the reaction NH2* + NH* → NH3* + N* on N/Ti-terminated TiN(100) was studied in rev-vdW-DF2 (remark: this method missed its lab check), where its ETS − EIS, with the reactants adsorbed separately as the initial state equals 0.83 eV. the elementary step SiN(CH3)2* + H* → HN(CH3)2* + Si* on NbSi2(10-12) with Si termination was studied in rev-vdW-DF2 (remark: this method missed its lab check; the saddle is only one stage's, and another may be higher; DFT didn't follow the whole path), where its ETS − EIS, with the reactants adsorbed separately as the initial state equals 1.37 eV. the MoOCl4 + Zn → MoOCl3 + ZnCl reaction with all species adsorbed on Mo(110) was studied in r²SCAN+rVV10//rev-vdW-DF2 (remark: the same calculation in rev-vdW-DF2 missed its lab check; only an estimate, as no saddle converged), where its ETS − EIS, with the reactants adsorbed separately as the initial state equals 0.05 eV. the CH2C(CH)CH2 + O → CH2C(C)CH2 + OH reaction with all species adsorbed on Ru(10-11) was studied in r²SCAN+rVV10//rev-vdW-DF2 (remark: the same calculation in rev-vdW-DF2 missed its lab check), where its ETS − EIS, with the reactants adsorbed separately as the initial state equals 1.32 eV.